r2SCAN run on reduced-density amorphous InGaZnO4 (ρ = 4.75 g cm⁻³), O atom (bonded to 2 In, 1 Ga and 1 Zn; 3.03 Å from the defect) at an O vacancy (charge +2; the missing O was bonded to 2 In and 1 Zn; nearest metals In at 2.5 Å, Zn at 2.6 Å, In at 2.7 Å, Ga at 3.3 Å and Ga at 3.6 Å) (remark: such values missed their lab check; a learned potential made the glass; the structure isn't a minimum in HSE06; includes a lasting rearrangement of the glass; the sign means little, as η is near 1) finished: oxygen-17 quadrupolar coupling C_Q = 3.32 MHz, quadrupolar asymmetry = 0.96
r2SCAN run on amorphous InGaZnO_x (In/Ga/Zn molar ratio 1/3/6), O atom (bonded to 1 Ga and 3 Zn at 1.90 to 2.21 Å), defect-free, melt-quenched sample 3 (remark: such values missed their lab check; a learned potential made the glass) finished: oxygen-17 quadrupolar coupling C_Q = 4.65 MHz, quadrupolar asymmetry = 0.80
r2SCAN with semicore states run on amorphous-phase In2O3, O atom (bonded to 3 In at 2.07 to 2.11 Å), defect-free, melt-quenched sample 3 (remark: such values missed their lab check; a learned potential made the glass) finished: oxygen-17 quadrupolar coupling C_Q = 4.16 MHz
r2SCAN run on amorphous InGaZnO_x (In/Ga/Zn molar ratio 1/1/4), O atom (bonded to 1 Ga and 3 Zn; to 1 Ga and 2 Zn without the defect; 3.20 Å from the defect) at interstitial H (charge +1; as a hydroxyl; nearest metals Zn at 2.4 Å, Zn at 2.4 Å, Zn at 2.5 Å, Zn at 2.7 Å and Zn at 2.8 Å) (remark: such values missed their lab check; a learned potential made the glass) finished: oxygen-17 quadrupolar coupling C_Q = -3.40 MHz, quadrupolar asymmetry = 0.84
LAK on r2SCAN geometries run on amorphous InGaZnO_x (In/Ga/Zn molar ratio 1/1/2), O atom (bonded to 2 Ga and 1 Zn at 1.82 to 1.91 Å), defect-free, melt-quenched sample 1 (remark: such values missed their lab check; a learned potential made the glass) finished: oxygen-17 quadrupolar coupling C_Q = 5.59 MHz
r2SCAN run on amorphous InGaZnO_x (In/Ga/Zn molar ratio 5/1/6), O atom (bonded to 2 In and 1 Zn; to 1 In, 1 Ga and 1 Zn without the defect; 2.05 Å from the defect) at an O vacancy holding one H (charge -1; as H on metal; the missing O was bonded to 1 In, 1 Ga and 1 Zn; nearest metals In at 1.7 Å, In at 2.0 Å, In at 2.3 Å, Zn at 2.3 Å and Zn at 3.7 Å) (remark: such values missed their lab check; a learned potential made the glass; the structure isn't a minimum in HSE06; metals trap two of the electrons, and in HSE06 such forms are almost never as stable as charge +1) finished: oxygen-17 quadrupolar coupling C_Q = 3.79 MHz, quadrupolar asymmetry = 0.84
LAK on r2SCAN geometries run on amorphous In-Ga oxide (In:Ga = 1:1), O atom (bonded to 3 In and 1 Ga at 1.87 to 2.41 Å), defect-free, quenched sample 1 (remark: such values missed their lab check; a learned potential made the glass) finished: oxygen-17 quadrupolar coupling C_Q = -1.99 MHz
HSE06 on r2SCAN geometries run on amorphous InGaZnO_x (In/Ga/Zn molar ratio 4/1/1), O atom (bonded to 2 In, 1 Ga and 1 Zn; 3.74 Å from the defect) at interstitial H (charge -1; as H on metal; nearest metals In at 1.8 Å, In at 2.5 Å, In at 2.9 Å, Zn at 3.3 Å and Zn at 3.5 Å) (remark: such values missed their lab check; a learned potential made the glass; usually not the lowest form at this charge; includes a lasting rearrangement of the glass) finished: oxygen-17 quadrupolar coupling C_Q = -2.10 MHz
LAK on r2SCAN geometries run on amorphous ternary oxide containing indium and zinc in a mole ratio of 2 to 1, O atom (of a hydroxyl; neighbours Zn at 2.14 Å (which has 5 O), In at 2.17 Å (6 O), In at 2.22 Å (6 O); H at 0.980 Å; 0.98 Å from the defect) at interstitial H (charge +1; as a hydroxyl; nearest metals In at 2.6 Å, In at 2.6 Å, Zn at 2.7 Å, Zn at 2.8 Å and Zn at 3.0 Å) (remark: such values missed their lab check; a learned potential made the glass; includes a lasting rearrangement of the glass) finished: oxygen-17 quadrupolar coupling C_Q = -5.67 MHz, quadrupolar asymmetry = 0.53
r2SCAN run on amorphous InGaZnO_x (In/Ga/Zn molar ratio 3/1/1), O atom (bonded to 2 In and 1 Zn; 3.06 Å from the defect) at interstitial H (charge -1; as a hydroxyl; nearest metals In at 2.7 Å, In at 2.8 Å, In at 2.9 Å, In at 3.0 Å and Zn at 3.1 Å) (remark: such values missed their lab check; a learned potential made the glass; metals trap two of the electrons, and in HSE06 such forms are almost never as stable as charge +1; includes a lasting rearrangement of the glass) finished: oxygen-17 quadrupolar coupling C_Q = 4.54 MHz, quadrupolar asymmetry = 0.37
LAK on r2SCAN geometries run on amorphous InGaZnO_x (In/Ga/Zn molar ratio 2/1/2), O atom (bonded to 2 In and 2 Zn; 3.27 Å from the defect) at an O vacancy holding two H (charge +2; as one H on metal and a hydroxyl; the missing O was bonded to 1 In, 1 Ga and 2 Zn; nearest metals Zn at 1.8 Å, Zn at 2.0 Å, Ga at 2.2 Å, In at 2.9 Å and Zn at 3.3 Å) (remark: such values missed their lab check; a learned potential made the glass) finished: oxygen-17 quadrupolar coupling C_Q = -2.51 MHz
r2SCAN run on amorphous InGaZnO_x (In/Ga/Zn molar ratio 2/2/1), O atom (bonded to 1 In, 2 Ga and 1 Zn at 1.85 to 2.62 Å), defect-free, melt-quenched sample 6 (remark: such values missed their lab check; a learned potential made the glass) finished: oxygen-17 quadrupolar coupling C_Q = -4.06 MHz, quadrupolar asymmetry = 0.46
LAK on r2SCAN geometries run on amorphous Ga-Zn oxide (Ga:Zn = 1:1), O atom (bonded to 1 Ga and 3 Zn; 2.78 Å from the defect) at an O vacancy holding two H (charge +2; as one H on metal and a hydroxyl; the missing O was bonded to 2 Ga and 1 Zn; nearest metals Ga at 1.7 Å, Ga at 2.1 Å, Zn at 2.2 Å, Zn at 3.3 Å and Zn at 3.5 Å) (remark: such values missed their lab check; a learned potential made the glass) finished: oxygen-17 quadrupolar coupling C_Q = -2.33 MHz
HSE06 on r2SCAN geometries run on amorphous ternary oxide containing indium and zinc in a mole ratio of 1 to 1, O atom (neighbours Zn at 1.96 Å (which has 4 O), In at 2.03 Å (5 O), In at 2.13 Å (5 O); 2.53 Å from the defect) at an O vacancy (charge +2; the missing O was bonded to 4 In; nearest metals In at 2.1 Å, In at 2.3 Å, In at 2.6 Å, In at 2.7 Å and Zn at 3.0 Å) (remark: such values missed their lab check; a learned potential made the glass; includes a lasting rearrangement of the glass) finished: oxygen-17 quadrupolar coupling C_Q = 5.57 MHz, quadrupolar asymmetry = 0.16
HSE06 on r2SCAN geometries run on amorphous In-Ga oxide (In:Ga = 1:5), O atom (bonded to 3 Ga; 3.42 Å from the defect) at an O vacancy holding two H (charge +2; as one H on metal and a hydroxyl; the missing O was bonded to 3 Ga; nearest metals Ga at 2.0 Å, Ga at 2.2 Å, Ga at 2.6 Å, Ga at 3.2 Å and Ga at 3.4 Å) (remark: such values missed their lab check; a learned potential made the glass) finished: oxygen-17 quadrupolar coupling C_Q = 3.61 MHz
LAK on r2SCAN geometries run on amorphous InGaZnO_x (In/Ga/Zn molar ratio 10/1/1), O atom (bonded to 2 In and 1 Zn at 1.94 to 2.07 Å), defect-free, melt-quenched sample 3 (remark: such values missed their lab check; a learned potential made the glass; the sign means little, as η is near 1) finished: oxygen-17 quadrupolar coupling C_Q = -3.33 MHz